Simulation summary

a-InGaZnO₄ cooled at a rate of 270 × 10¹² K/s, O atom (bonded to 1 In, 2 Ga and 1 Zn at 1.89 to 2.24 Å), defect-free quenched configuration #2 / r²SCAN with semicore states (remark: such values missed their lab check; a learned potential made the glass) / C_Q(¹⁷O): 1.78 MHz
SiO₂ in a low-density amorphous state, one triplet O2 molecule, energetically preferred site in one glass model, centered 3.03 Å from the nearest atom of the unperturbed network, closest approach O–O at 3.07 Å / r²SCAN+rVV10 (remark: not checked against measurements; the glass is a bond-switching model; the search can miss sites where the gas takes an electron or reacts) / incorporation energy relative to the isolated gas species (negative if bound): -0.29 eV / solution-energy zero-point correction ΔE_ZPE: 0.02 eV
SiO₂ on (001)-oriented Si, Si dangling bond (backed by three Si, a model of the Pb1 centre) with added OH near the interface, 0.7 Å from interface 2 on the Si side / HISS (remark: one site in one model; the site was built around H, so may be tight; a lower structure may be missing; not checked against measurements) / OH binding energy (positive = bound) vs. the free radical, charge state 0 before and after: 4.71 eV / binding energy (positive if bound) relative to a free OH radical (Fermi level at the VBM of Si): 4.71 eV / binding energy (positive if bound) relative to a free OH radical (Fermi level at mid-gap of Si): 4.71 eV / binding energy (positive if bound) relative to a free OH radical (Fermi level at the CBM of Si): 4.58 eV
I⁻ production by DEA to gas-phase IrOI₂ with IrOI as the neutral fragment / PBE0-D3(BJ)//ωB97X-D3(BJ) (remark: not checked against measurements; a ground state's spin is unsure) / Eth (thermochemical, 0 K): -0.52 eV
MoF₅ on Mo(111) / optB88-vdW//rev-vdW-DF2 (remark: the same calculation in rev-vdW-DF2 missed its lab check on binding energies; some starts fell apart, so it may be short-lived) / adsorption Gibbs free energy ΔG_ads(T, p) at T = 200 °C and p = 10 Pa, harmonic approximation: -3.50 eV / adsorption Gibbs free energy ΔG_ads(T, p) at T = 300 °C and p = 10 Pa, harmonic approximation: -3.20 eV / adsorption Gibbs free energy ΔG_ads(T, p) at T = 400 °C and p = 10 Pa, harmonic approximation: -2.90 eV
gas-phase dissociative ionization e⁻ + MeCpH → C6H7 (SMILES [CH2]C1=CC=CC1) + H⁺ + 2 e⁻, parent molecule: 1-methylcyclopentadiene / CCSD(T)//ωB97X-D3(BJ) / Eth (thermochemical, 0 K): 17.12 eV
wurtzite AlN with 16.7% Mg and 16.7% Ti on the cation sublattice, (0001) growth plane, -2% biaxial strain, one quasi-random Al₃₂Mg₈Ti₈N₄₈ simulation cell, free of domain walls / r²SCAN+rVV10 / piezoelectric tensor component e33 at fixed internal coordinates: -0.67 C/m2 / e33 − e33^(0), with e33^(0) the clamped-ion term: 2.01 C/m2 / C33 (clamped-ion): 437 GPa
gas-phase dissociative electron attachment e⁻ + Al(C5Me5)Me2 → AlMe2⁻ + C5Me5 / ωB97M-V//ωB97X-D3(BJ) (remark: not checked against measurements) / Eth (thermochemical, 0 K): 2.47 eV
Pca21-phase HfO₂ doped with 6.25% Al and 6.25% Sc (cation-site basis) and containing 3.12% compensating O vacancies (O-site basis), zero stress, single Hf₂₈Al₂Sc₂O₆₂ SQS, homogeneous polarization switching via the tetragonal phase / HSE06 on r²SCAN+rVV10 geometries (remark: the tetragonal structure is distorted) / calculated band gap (at the transition state): 5.60 eV
reactant-complex minimum on the gas-phase potential energy surface for the oxidative addition Ru(CO)₃ + H₂O → RuH(OH)(CO)₃, 2S+1 = 1 / PW6B95-D3(BJ)//ωB97X-D3(BJ) (remark: not checked against measurements) / relative enthalpy ΔH at 298 K (isolated reactants taken as zero): -88.6 kJ mol⁻¹
bare Co(0001), reaction HfCp(OMe)3 → C8H13HfO3* + H* (by C-H scission; HfCp(OMe)3 = (cyclopentadienyl)trimethoxohafnium), 0.84 nm² cell, gas at 10 Pa / transition-state theory on optB88-vdW//r²SCAN+rVV10 (remark: r2SCAN+rVV10 missed its lab check on sticking probabilities; assumes that the H is carried off; crowded by its periodic images) / log10(net TOF / s⁻¹) at 150 °C, without competing reactions: 4.1 / log10(net TOF / s⁻¹) at 250 °C, without competing reactions: 4.1 / log10(net TOF / s⁻¹) at 350 °C, without competing reactions: 4.0 / log10(net TOF / s⁻¹) at 450 °C, without competing reactions: 3.4
4H-SiC (P63mc), P on C's site next to a vacancy of C, in its lowest form at each charge / hybrid DFT (HSE06) (remark: not checked against measurements) / trace of the relaxation volume tensor for q = +1, EF at the VBM: 8.9 Å^3 / relaxation volume (charge state +1, electron reservoir at the CBM): 9.3 Å^3 / dΔE_f/dε for (001) in-plane biaxial strain (positive in tension), q = +1, εF = 0 at the VBM: -232 meV/% / dE_f/dε for uniaxial stress ∥ [100] (ε > 0 in tension, q = +1, EF = E_VBM, min. over orientations): -146 meV/% / formation energy change per unit tensile strain under [100] uniaxial stress, highest value over orientations, q = +1, EF at the valence band maximum: 16 meV/%
cyclo[CH(O)CH₂CH₂CHCHCH₂CH₂CH]* → cyclo[C(O)CH₂CH₂CHCHCH₂CH₂CH]* + H* on Cu(111) / harmonic transition-state theory on RPBE//rev-vdW-DF2 / log10 of the rate constant of the forward reaction in s⁻¹ at 200 °C: 2.7 / log10 of the rate constant of the forward reaction in s⁻¹ at 300 °C: 4.6 / log10 of the rate constant of the forward reaction in s⁻¹ at 400 °C: 5.9 / 300 °C reverse rate constant per site at unit coverages, log10(k/s⁻¹): 3.1
the reaction SiClCH3* → SiCH3* + Cl* on Si-terminated PtSi(011) (axes b < a < c) / r²SCAN+rVV10//rev-vdW-DF2 (remark: the same calculation in rev-vdW-DF2 missed its lab check) / activation energy (Ea) relative to the adsorbed reactant state: 0.23 eV
gas-phase addition pathway from MoO₂I₂ + CH₃OH to Mo(OHCH₂O)(OH)I₂ / ωB97X-D3(BJ) / r_H–C (broken bond, product geometry): 4.40 Å / H–C Mayer bond order in the product (broken bond): 0.00 / d(H–O) of the new bond in the product: 0.97 Å / product Mayer bond order for the newly created H–O bond: 0.93 / d(C–O) of the new bond in the product: 1.39 Å / product Mayer bond order for the newly created C–O bond: 0.96
hydroxylated monoclinic HfO2(-111), with 2.3 terminal OH and 2.3 bridging OH per nm², O atom (in C9H24HfN3O3; bonded to O and C, and to Hf of the surface) of the adsorbed product of the step O-Hf(NEtMe)3* + O3 → O-Hf(NEtMe)2(NMeCHMe-OOOH)* (earlier: Hf(NEtMe)4 binds at O-H and loses NEtMe as HNEtMe), coverage 0.76 per nm² / r²SCAN ΔSCF on r²SCAN+rVV10 geometries (remark: not checked against measurements; the product may have lower forms; less sure, as electrons probably drifted into a level that the hole pulls down) / BE(O 1s) − BE(O 1s, O bonded to O in O₃ gas): -3.50 eV / final-state contribution to the O 1s core-level shift relative to O bonded to O in gas-phase O₃: -2.89 eV
lithium niobate (LiNbO₃) (R3c), cleavage along the (112̄0) plane, LiNbO3-type structure, a corrugated cut whose sides interlock by 0.73 Å, with O outermost on both sides / DFT (r2SCAN) (remark: this cut was chosen for its relaxed work, and a flat one may break fewer bonds) / decohesion stress at 1.4 Å opening without atomic relaxation: 15.6 GPa / decohesion stress at 1.9 Å opening without atomic relaxation: 8.25 GPa / decohesion stress at 2.6 Å opening without atomic relaxation: 3.12 GPa / decohesion stress at 3.6 Å opening without atomic relaxation: 0.66 GPa
K + Pb system (two neutral atoms in free space), lowest state found, E(AB) − E(A) − E(B) / scalar-relativistic MP2 (remark: not checked against measurements; lacks spin-orbit coupling, which matters here) / potential energy of interaction with the atoms 1 Å apart: 190.1 eV / potential energy of interaction with the atoms 1.1 Å apart: 128.8 eV / potential energy of interaction with the atoms 1.2 Å apart: 88.63 eV / potential energy of interaction with the atoms 1.3 Å apart: 61.59 eV / potential energy of interaction with the atoms 1.4 Å apart: 43.08 eV / potential energy of interaction with the atoms 1.5 Å apart: 30.28 eV
gaseous TiI, name: titanium monoiodide / CCSD(T)//ωB97X-D3(BJ) (remark: not checked against measurements; probably a little low, as the bonds to iodine come out too short) / vertical EA: 1.33 eV / anion vertical electron detachment energy (VEDE): 1.47 eV
clean W(110) surface, reaction Mo(C6H6)2 → C12H11Mo* + H* (by C-H scission) at a full inhibitor layer of (dimethylamino)trimethylsilane (bound by SiMe3(NMe2) → SiC5H14N* + ½ H2; 2.0 per nm²), at a gas pressure of 10 Pa, in a 1.48 nm² simulation cell / transition-state theory on rev-vdW-DF2//r²SCAN+rVV10 (remark: not checked against measurements; the inhibitors move aside, over an unknown barrier; with estimated vibrations) / Arrhenius activation energy of the reaction from the adsorbed state at 250 °C: 1.41 eV / lg(k/s⁻¹) for the reaction starting from the adsorbed state, 250 °C: -1.7
Si-F bond breaking in Si(OH)₃-F (etchant: NH₃, solvent: water), with 3 extra explicit water molecules and 1 M etchant, via an associative route / LC-ωPBE-D3(BJ)/SMD//B3LYP-D4 (remark: this method missed its lab check) / G(reactant complex) − G(separated reactants) at 25 °C: 15.3 kJ mol⁻¹ / Gibbs free energy of the first transition state (Si-N bond formation) relative to the separated reactants at 25 °C: 42.1 kJ mol⁻¹ / relative Gibbs energy of the intermediate adduct (25 °C, separated reactants taken as zero): 17.6 kJ mol⁻¹ / ΔG of TS2 vs. separated reactants (Si–F cleavage, 25 °C): 70.7 kJ mol⁻¹ / ΔG of the product complex vs. separated reactants (25 °C): 62.3 kJ mol⁻¹
gaseous Zn2(C10H24N3O)2(Et)2 in the saturated vapor over solid Zn2(C10H24N3O)2(Et)2 (C10H24N3O has SMILES CN(C)CC([O-])(CN(C)C)CN(C)C), crystal of discrete molecules packed in P1̄, 1 f.u. in the primitive cell / r²SCAN-D4//rev-vdW-DF2 (remark: the same calculation in rev-vdW-DF2 missed its lab check on differences between like compounds; melting and decomposition are ignored; this method overstates metal-organics' vapor pressures, on average over tenfold) / vapour-phase mole fraction at the temperature where the vapour pressure reaches 1 Torr: 0.080
iridium (Ir) (Fm3̄m), open [112̄] step on the (111) surface, unreconstructed, monatomic step, from vicinal (354), terrace width 10.8 Å / DFT-PBEsol (remark: such dipoles came out smaller than the few measured ones) / step dipole moment per repeat unit (positive when it reduces the work function): 0.384 D
β-Si₃N₄(0001) with 6.0 × 10^14 cm⁻² NH₂ and 6.0 × 10^14 cm⁻² NH, etch step (*N)2(*NH)SiF + HF(g) → (*N)(*NH)SiF2 + *NH (HF breaking the Si-N back bond (to *N), with a neighbouring group of the surface as the proton's relay), simulation cell with a 1.50 nm² cross-section parallel to the surface / ωB97M-V//r²SCAN+rVV10 (remark: r2SCAN+rVV10 missed its lab check on barriers) / ΔE‡ relative to the adsorbed state: 2.27 eV / ΔETS (relative to the separated reactants): 1.61 eV / reverse reaction barrier: 1.52 eV